GGA-PBEsol run on InBN₂ (P-4m2, no. 115) finished: calculated band gap = 0.80 eV